First-principles data

DFT-LDA predicts that an ultrathin sheet of Ge1 I2 La2 (R-3m) (3-layer slab) has a theoretical band gap of 0.22 eV.

hybrid DFT (HSE06) gives the (110) face of Ca5 Mg1 (P4/mmm) (thickness t = 11.1 Å) a theoretical band gap of 0.00 eV.

HISS predicts that the (100) face of Cd3 S2 Te3 Zn2 (Imm2) (thickness t = 6.4 Å) has a theoretical band gap of 2.11 eV.

DFT (r2SCAN) gives Co5 Fe1 (P-3m1) a theoretical band gap of 0.00 eV.

hybrid DFT (HSE06) gives Ni1 O2 V1 Zr6 (Amm2) a theoretical band gap of 0.00 eV.

DFT (PBEsol) predicts that the (100) face of Au2 Ba8 P1 (C2/m) (thickness t = 13.2 Å) has a theoretical band gap of 0.00 eV.

DFT (PBEsol) predicts that ZnHg3S4 (P63mc) (remark: doubtful: the gap is so narrow that the bands may be crossed or inverted) has a theoretical band gap of 0.03 eV.

hybrid DFT (HSE06) predicts that the (100) face of Al2 Sc2 Zn1 (P4/mbm) (thickness t = 6.5 Å) has a theoretical band gap of 0.00 eV.